Within ωB97M-V//ωB97X-D3(BJ) (ωB97X-V for some structures), the gas-phase reaction MoCl5 + cyclo[CH2SiH2CH2SiH2] → Mo(CH2SiH2CH2SiH2Cl)Cl4 (second reactant: a molecular model of a carbosilane ring of two Si; surface modeled: a low-k organosilicate) (remark: not checked against measurements) is found to have a ΔH‡ (298 K, doublet path, vs. separated reactants) of 73.7 kJ mol⁻¹. An O atom (bonded to 1 Ga and 2 Zn; 3.15 Å from the defect) at an O vacancy holding two H (charge 0; as two H on metals; the missing O was bonded to 3 Ga; nearest metals Ga at 1.6 Å, Ga at 2.0 Å, Ga at 2.1 Å, Ga at 3.5 Å and Ga at 3.5 Å) in a-GaZnO (Ga:Zn = 5:1) was studied in DFT-r2SCAN (remark: not checked against measurements; a learned potential made the glass; with the core hole its sign may differ), where its O 1s binding energy shift without final-state effects, relative to the O average in the defect-free film equals -0.68 eV and its initial-state ΔBE(O 1s) vs. the same atom without the defect equals 0.21 eV. MoOCl4 adsorbed on (2×2) oxygen-covered Ru(0001) surface (¼ ML in threefold hcp sites) (A = 1.01 nm² per cell) was studied in transition-state theory on optB88-vdW//r2SCAN+rVV10 (remark: not checked against measurements), where its Arrhenius activation energy E$_a$,des for desorption of the intact molecule, T = 250 °C equals 2.86 eV, its base-10 logarithm of the rate constant for desorption of the intact molecule in s⁻¹ at 150 °C equals -16.1, its base-10 logarithm of the rate constant for desorption of the intact molecule in s⁻¹ at 250 °C equals -9.5, its base-10 logarithm of the rate constant for desorption of the intact molecule in s⁻¹ at 350 °C equals -5.1 and its base-10 logarithm of the rate constant for desorption of the intact molecule in s⁻¹ at 450 °C equals -2.0. Within r2SCAN+rVV10, w-Ga$_{0.75}$Sc$_{0.25}$N:Lu with Lu at 16.7% of cation sites (fully relaxed, single Ga$_{28}$Sc$_{12}$Lu$_8$N$_{48}$ SQS) (remark: not checked against measurements) is found to have an a-axis lattice parameter of 3.370 Å and a c-axis lattice constant of 5.184 Å. Within HSE06 + Boltzmann transport with a constant mean free path, full-Heusler Pd$_2$ScSn (geometry optimized at the r²SCAN level) (remark: the same calculation in r2SCAN missed its lab check) is found to have an ordinary Hall coefficient R$_0$ in the weak-field limit at 295 K (negative for electron-like carriers) of 3.57 ×10⁻¹⁰ m³/C. The reaction Ru(C6H6)(chd) → Ru(C6H6)* + chd (Ru(C6H6)(chd) = (benzene)(1,3-cyclohexadiene)ruthenium) at a full inhibitor layer of acetylacetone (enol) (bound by Hacac + NH2* → C5H7O2* + NH3; 3.4 per nm²) on amorphous Si3N4 with 4.3 NH2 and 4.3 NH per nm² (1.16 nm² cell, gas at 10 Pa) was studied in transition-state theory on HSE06-D3(BJ)//r2SCAN+rVV10 (remark: not checked against measurements; a structure isn't fully relaxed; from a constrained structure, not a true saddle; its edge-sharing tetrahedra may be unusually reactive; one patch of a glass that a learned potential made; other bonds change too; the slab has a lower form; with estimated vibrations), where its base-10 logarithm of the unimolecular rate constant from the adsorbed state in s⁻¹ at 250 °C equals -59.5. An O atom (bonded to 2 In and 1 Ga; 2.72 Å from the defect) at an O vacancy holding one H (charge -1; as H on metal; the missing O was bonded to 3 In and 1 Ga; nearest metals Ga at 1.4 Å, In at 2.0 Å, In at 2.5 Å, In at 3.6 Å and Ga at 3.9 Å) in amorphous In-Ga-Zn oxide (In:Ga:Zn = 3:1:1) was studied in LAK on r2SCAN geometries (remark: such values missed their lab check; a learned potential made the glass; metals trap two of the electrons, and in HSE06 such forms are almost never as stable as charge +1), where its C_Q(¹⁷O) equals 3.53 MHz. electron-impact dissociative attachment of OsBr$_3$ gas forming OsBr$_2$ and Br⁻ was studied in PBE0-D3(BJ)//ωB97X-D3(BJ) (remark: not checked against measurements), where its thermochemical reaction threshold ΔE(0 K) equals -0.51 eV. Within HSE06 on r2SCAN geometries, an O atom (bonded to 2 In and 1 Ga; 2.60 Å from the defect) at an O vacancy (charge 0; the missing O was bonded to 3 In and 1 Zn; nearest metals In at 1.7 Å, Zn at 1.7 Å, In at 2.3 Å, In at 2.6 Å and Ga at 3.6 Å) in non-crystalline InGaZnO$_4$ (remark: such values missed their lab check; a learned potential made the glass) is found to have a C_Q(¹⁷O) of 6.37 MHz. Within transition-state theory with Eckart tunneling on ωB97M-V//ωB97X-D3(BJ), the gas-phase reaction HfI4 + SiH(OSiH3)3 → HfHI3 + SiI(OSiH3)3 (second reactant: a molecular model of a hydride; surface modeled: silica) (remark: not checked against measurements; another of the model's groups binds in the highest saddle, which may lie too low) is found to have a log10 of the high-pressure-limit rate constant (cm³ molecule⁻¹ s⁻¹) at 100 °C of -24.6, a log10 of the high-pressure-limit rate constant (cm³ molecule⁻¹ s⁻¹) at 200 °C of -22.8, a log10 of the high-pressure-limit rate constant (cm³ molecule⁻¹ s⁻¹) at 300 °C of -21.6 and a log10 of the high-pressure-limit rate constant (cm³ molecule⁻¹ s⁻¹) at 400 °C of -20.7. Within optB86b-vdW, a parallel bilayer of MgCl2 on H-MoTe2 in AbA BcA stacking (sites lettered from the bottom, anions in capitals, strained to a common lattice) (remark: not checked against measurements; sensitive to the choice of valence shells) is found to have a van der Waals gap (distance between facing atomic planes) of 3.405 Å. Within PBE0-D3(BJ), the gas-phase reaction SnMe3(acac) → SnMe2(acac) + Me (acac: acetylacetonato) is found to have a bond dissociation enthalpy at 298 K of 268.9 kJ mol⁻¹ and a ΔS$_{rxn}$ at 298 K and 1 bar of 160 J/(mol K). Ta-site Ge in amorphous Ta$_4$N$_5$ (mean across local environments, one per site) was studied in DFT-r2SCAN (remark: not checked against measurements; a learned potential made the glass), where its site-substitution energy against elemental bulk Ge and Ta equals 2.76 eV. TiO$_2$ in the rutile structure ((111) film at -3% biaxial strain, space group Cm, the ideal rutile cell's axes a ≤ b, single domain at 0 K and fixed strain) was studied in DFT-PBEsol (remark: the same calculation in r2SCAN+rVV10 missed its lab check; functionals disagree on how polar it is; seems to include a switch that may be irreversible; the cell is polar, so this may be a frozen ferroelectric's response; r2SCAN+rVV10 missed a lab check of how strain shifts anatase's soft mode; undoped rutile TiO2 comes out much too soft), where its out-of-plane induced polarization at 1 MV/cm (softer sense) equals 55.37 μC/cm² and its energy stored per unit volume at a through-thickness field of 1 MV/cm of the softer polarity equals 4.95 J/cm³. RuCp2 adsorbed on amorphous SiO2 with 4.1 OH per nm² (not dissociated, surface concentration 0.69E14 cm-2) was studied in CCSD(T)-corrected RPA+rSE//r2SCAN+rVV10 (remark: not checked against measurements; the cluster correction is less sure than usual; one small patch, and a learned potential made the glass; the surface is metastable, as it has a lower form), where its adsorbate binding energy E$_b$ (more negative = stronger binding) equals -0.86 eV. A surface Ti atom (bonded to 3 O, and to 2 O of the adsorbate; 0.9 Å above the adsorbate-free surface's top heavy atom; one of 2 alike) beside intact adsorbed RuO4 on (111)-oriented TiN with O on every N site of the next growth layer and H attached to one of every three such O atoms (coverage 1.08 × 10¹⁴ cm⁻²) was studied in PBEsol ΔSCF on r2SCAN+rVV10 geometries (remark: its lab check passed, but had no case like this; an idealized termination; partly dissociated, with a bond stretched by over 18%; a bond of the surface opens), where its Ti 2p3/2 binding energy shift relative to the substrate peak equals 0.91 eV. a free-standing Hf$_{0.5}$Zr$_{0.5}$O$_2$ slab (parent phase: polar orthorhombic Pca21, orientation: (110), cation layers: 8) (polar axis along c, alternating Hf and Zr planes, 5 H$_2$O adsorbed per 37 Å² surface cell on each side) was studied in LDA on r2SCAN+rVV10 geometries (remark: the same calculation in r2SCAN+rVV10 missed its lab check), where its surface energy σ (mean of both faces, relative to the crystal and free H2O at 0 K) equals -1.61 J/m^2 and its binding energy per adsorbed H$_2$O relative to the pristine film (negative for favorable binding) equals -1.560 eV. gaseous CrOCl3⁻ (triplet, anion of: trichlorooxochromium) was studied in r2SCAN-D4//ωB97X-D3(BJ) (remark: the singlet is spin-contaminated, so the true gap is probably about twice this), where its electronic energy of the singlet state with respect to the triplet state equals 0.42 eV. Within rev-vdW-DF2, a single Zn-for-Co substitution 4.1 Å under the mixed Al–Co termination of CoAl(110) (remark: this method missed its lab check on pure metals) is found to have a substitution energy ΔE$_{sub}$ (Zn source: solid Zn, Co sink: bulk ferromagnetic Co) of 1.70 eV. gas-phase protolytic ligand exchange between TaCl$_5$ and HN(CH$_3$)$_2$ forming Ta(N(CH$_3$)$_2$)Cl$_4$ and HCl was studied in CCSD(T)//ωB97X-D3(BJ) (remark: the same calculation in ωB97M-V missed its lab check on transition metals' reaction enthalpies), where its molar reaction enthalpy Δ$_r$H at T = 298 K equals -6.4 kJ mol⁻¹. the magnesium–zinc neutral-atom pair in isolation (magnesium projectile, zinc target at rest, energies in the laboratory system, classical scattering by the repulsive branch of the lowest state identified) was studied in scalar-relativistic r2SCAN (remark: not checked against measurements), where its nuclear stopping cross section per target atom at a projectile energy of 137 eV equals 156 eV Å², its nuclear stopping cross section per target atom at a projectile energy of 412 eV equals 278 eV Å², its nuclear stopping cross section per target atom at a projectile energy of 1372 eV equals 445 eV Å² and its nuclear stopping cross section per target atom at a projectile energy of 4115 eV equals 612 eV Å². Within r2SCAN+rVV10, one Cu atom on a free-standing 1H-WSe$_2$ sheet with an O impurity on one Se site of the upper surface (saddle-point geometry for through-sheet diffusion) is found to have a z coordinate relative to the sheet's mid-plane of 0.99 Å, a Cu Bader charge of 0.10 e, a Hirshfeld spin population of Cu, N↑ − N↓ of 0.00 μ_B, a total spin moment M$_{tot}$ of 1 μ_B, a shortest Cu–Se interatomic distance of 2.21 Å and a shortest Cu–W interatomic distance of 2.50 Å. Within B2GP-PLYP-D3(BJ)//ωB97X-D3(BJ), the gas-phase dissociative electron attachment e⁻ + InMeI2 → InI2⁻ + CH3 (remark: not checked against measurements) is found to have a thermochemical reaction threshold ΔE(0 K) of -0.85 eV. An F atom (bonded to C; F-C 1.35 Å; one of 2 alike) of intact adsorbed hexafluorobutadiene on bare Cu(111) (coverage 1.14 per nm²) was studied in r2SCAN on r2SCAN+rVV10 geometries, where its ground-state Bader charge of F equals -0.67 e, its Bader charge on F in the core-hole state, including the charge of the hole equals 0.01 e and its Bader electrons gained by the adsorbate upon core-hole creation (overestimates the charge transfer) equals 0.60. CHNH$_2$* → CHNH* + H* on the Al-terminated Al$_3$Ta(110) surface was studied in r2SCAN+rVV10//rev-vdW-DF2 (remark: not checked against measurements), where its reaction energy at infinite separation of the adsorbed species equals 0.28 eV. thermal ALD of CoSi2 on Si-terminated CoSi2(111) from Co(CO)3(NO), then SiH4 (doses: 10 Pa for 2 s then 100 Pa for 10 s, with 5 s purges) was studied in a mean-field microkinetic model on rev-vdW-DF2 (worse than guessing on published processes) (remark: this model missed its lab check; the model has no sink for the precursor's carbon, so any that stays limits growth; saturation is unsure, as dense layers rebuild the surface; no growth of CoSi2, with solid SiO2 favoured; that may be false, as this functional puts deposition too far uphill), where its net GPC (Co, 100 °C) equals 0.00 atoms/nm² and its net GPC (Si, 100 °C) equals 0.00 atoms/nm². The model's 17 O atoms bonded to one Ga and one Si in the amorphous SiO2 in a stack of amorphous SiO$_2$ on the (010) surface of β-Ga$_2$O$_3$ was studied in PBEsol on HSE06 geometries (remark: atoms' shifts narrowly missed their lab check; one small model of the interface; includes this model's interface dipole), where its mean initial-state O 1s binding-energy shift (relative to the mean line inside the β-Ga2O3) equals -1.04 eV, its lowest initial-state O 1s binding-energy shift (relative to the mean line inside the β-Ga2O3) equals -2.02 eV and its highest initial-state O 1s binding-energy shift (relative to the mean line inside the β-Ga2O3) equals -0.29 eV. Within PBEsol on rescaled r2SCAN geometries, a self-supporting film (orientation (111), thickness 0.71 nm) of gold (Au) (Fm$\bar{3}$m, No. 225) (3-atomic-layer film with current flowing along [1$\bar{2}$1] at 300 K) (remark: not checked against measurements) is found to have a ballistic-limit G/W (chemical potential shift Δμ = -0.2 eV) of 7.79 G₀/nm, a ballistic-limit G/W (chemical potential shift Δμ = -0.1 eV) of 8.20 G₀/nm, a ballistic-limit G/W (chemical potential shift Δμ = +0.1 eV) of 8.44 G₀/nm and a ballistic-limit G/W (chemical potential shift Δμ = +0.2 eV) of 8.38 G₀/nm. Within HSE06-D3(BJ)//r2SCAN+rVV10, the etch step (*Si)2(*SiH)Ge(OH) + H2O(g) → (*Si)2Ge(OH)2 + *SiH2 (H2O breaking the Ge-Si dimer bond) on Si0.5Ge0.5(100)-(2×1), with one H on each dimer atom (at the Ge that starts bonded to O at 1.81, Si at 2.40, Si at 2.42 and Si at 2.46 Å, whose 2.46 Å bond breaks, 1.22 nm² cell) (remark: its k-points omit Γ, so the gap may be too wide; one random arrangement of the alloy) is found to have a computed E$_{gap}$ (thin slab, incl. surface states, before reaction) of 2.05 eV, a vacuum-referenced highest occupied eigenvalue of the slab prior to the step of -5.31 eV, an energy of the lowest unoccupied state of the initial slab, referenced to vacuum of -3.26 eV, a computed band gap of the thin slab at the transition state, including surface states of 2.02 eV and a computed energy gap E$_g$ of the thin slab with its surface states after reaction, before product desorption of 2.09 eV. The reaction HF(g) → HF(surface, split or whole) on Si(100)-p(2×2) + 1.7 HF/nm², adsorbed on the bare buckled-dimer surface (surface area of 1.18 nm² per cell) was studied in HSE06//r2SCAN+rVV10 (remark: r2SCAN+rVV10 missed its lab check on metals), where its average reaction energy from zero to this coverage equals -2.97 eV and its coverage-averaged reaction energy, 0.8 nm⁻² → this coverage equals -3.00 eV. The etch step *OH + *OH → *O + H2O(g) (H2O forming from OH and a neighbouring OH; once the site has reacted with 2 HBr) on α-Al$_2$O$_3$ (0001) surface without adsorbates (simulation cell of 1.37 nm²) was studied in r2SCAN+rVV10, where its O-H distance at the transition state (a bond that the reaction forms) equals 0.99 Å, its oxygen–hydrogen separation in the transition state for the bond that breaks equals 1.96 Å, its O-Al distance at the transition state (a bond that the reaction breaks, shortest of 3) equals 1.98 Å and its O-Al distance at the transition state (a bond that the reaction breaks, longest of 3) equals 2.99 Å. MoO(CH$_3$)Cl(ads) on Mo(110) was studied in optB88-vdW//rev-vdW-DF2 (remark: the same calculation in rev-vdW-DF2 missed its lab check; some starts fell apart, so it may be short-lived), where its formation energy with Mo(s), CH$_4$(g), HCl(g), H$_2$O(g) and H$_2$(g) as reference species equals -2.25 eV.